DFT results

Formula & Space group & Case & Method & Result \\
\hline
BaCaAg2Zn2 & P-3m1 & - & GGA-PBEsol & density of states within about 0.2 eV of the Fermi energy 0.612 states/eV per atom; Voigt–Reuss–Hill shear modulus 13.97 GPa; VRH Young's modulus 37.76 GPa; elastic constant C11 72.58 GPa; elastic constant C12 39.96 GPa; elastic constant C13 30.58 GPa \\
(001) FeCo4Ni8 surface & C2/m & 10.1 Å thick layer & r²SCAN & density of states within about 0.2 eV of the Fermi energy 0.882 states/eV per atom; near-E_F spin polarization -65.04 %; highest spin moment of any atom 3.044 Bohr magnetons \\
MnAu3 & - & (100) thin film, approximately 8 Å thick, with Pd on the outermost Au sites & r²SCAN & density of states within about 0.2 eV of the Fermi energy 0.334 states/eV per atom; near-E_F spin polarization -4.53 %; highest spin moment of any atom 4.522 Bohr magnetons \\
(110) Nb5S2 surface & I4/mmm & 4.7 Å thick layer & BLYP & density of states within about 0.2 eV of the Fermi energy 1.067 states/eV per atom \\
NiAs-type NbS & P63/mmc & (11-20) surface, 9.8 Å film & GGA-PBEsol & density of states within about 0.2 eV of the Fermi energy 0.752 states/eV per atom \\
CoNi5Cu4 & P4/mmm & (110) surface, 5.2 Å film & r²SCAN & density of states within about 0.2 eV of the Fermi energy 0.964 states/eV per atom; highest spin moment of any atom 2.128 Bohr magnetons \\
Nb2NiAs & P21/m & (010) surface, 3.6 Å film & r²SCAN & density of states within about 0.2 eV of the Fermi energy 0.831 states/eV per atom \\
(100) CoSn4 surface & P4/nbm & 9.3 Å thick layer & HSE & density of states within about 0.2 eV of the Fermi energy 0.469 states/eV per atom \\